DFT results

compound  space group  case  functional  result
NbRu2CoAl2  Pmma  -  GGA-PBEsol  density of states within about 0.4 eV of the Fermi level 0.381 states/eV per atom; spin polarisation near the Fermi level -0.35 %; largest spin moment on one atom 0.092 μB
Ba2AgAuIn  Imm2  -  r²SCAN  density of states within about 0.4 eV of the Fermi level 0.577 states/eV per atom; energy relative to the Pmmm order -2.711 meV/atom
Cr2Pd3Pt3  Fmmm  (001)-layered antiferromagnetic order  GGA-PBEsol  density of states within about 0.4 eV of the Fermi level 1.312 states/eV per atom; largest spin moment on one atom 2.756 μB
Sr2PtAuGa12  I4/mmm  (100) biaxial strain, ε = +3%  HSE  density of states within about 0.4 eV of the Fermi level 0.256 states/eV per atom; energy relative to the unstrained cell 12.61 meV/atom; mean in-plane stress, positive in tension 3.245 GPa
C2H4Sb4  P21/c  -  r²SCAN  density of states within about 0.4 eV of the Fermi level 0.140 states/eV per atom
CrBi4Te7  C2/m  (010) biaxial strain, ε = +1.6%  HSE  density of states within about 0.4 eV of the Fermi level 0.105 states/eV per atom; spin polarisation near the Fermi level 51.46 %; largest spin moment on one atom 3.781 μB
InSb4Se7  P-3m1  in the unit cell of InSb4Te7  r²SCAN+rVV10  density of states within about 0.4 eV of the Fermi level 0.266 states/eV per atom
Mg4Zr4Pd7Pt  Cm  -  GGA-PBEsol  density of states within about 0.4 eV of the Fermi level 0.613 states/eV per atom
SrCuTeO6  P312  -  GGA-PBEsol  density of states within about 0.4 eV of the Fermi level 0.404 states/eV per atom; spin polarisation near the Fermi level 37.94 %; largest spin moment on one atom 0.383 μB
Fe3AlGe2  P6/mmm  no spin  WC  density of states within about 0.4 eV of the Fermi level 1.560 states/eV per atom
CoRu5Sn6  C2/m  (001) biaxial strain, ε = +2.4%  LDA  density of states within about 0.4 eV of the Fermi level 1.177 states/eV per atom; spin polarisation near the Fermi level -16.45 %; largest spin moment on one atom 0.943 μB
Fe5Ni6Ga  C2/m  -  r²SCAN  density of states within about 0.4 eV of the Fermi level 0.589 states/eV per atom; spin polarisation near the Fermi level -49.90 %; largest spin moment on one atom 3.050 μB
CoPd4In3  P2/m  -  GGA-PBEsol  density of states within about 0.4 eV of the Fermi level 0.634 states/eV per atom; largest spin moment on one atom 1.229 μB
Fe9Al8In4  P1  +2.25% biaxial strain in the (100) plane  GGA-PBEsol  density of states within about 0.4 eV of the Fermi level 0.634 states/eV per atom; spin polarisation near the Fermi level -38.83 %; largest spin moment on one atom 2.138 μB; energy relative to the unstrained cell 10.58 meV/atom; mean in-plane stress, positive in tension 4.950 GPa
Mn3PtNi2  Pmma  -  HSEsol  density of states within about 0.4 eV of the Fermi level 0.263 states/eV per atom; spin polarisation near the Fermi level -9.19 %; largest spin moment on one atom 4.015 μB
Pd7Ni  Fm-3m  (001)-layered antiferromagnetic order  GGA-PBEsol  density of states within about 0.4 eV of the Fermi level 1.772 states/eV per atom; largest spin moment on one atom 0.760 μB; energy relative to the ferromagnetic start 68.20 meV per Ni atom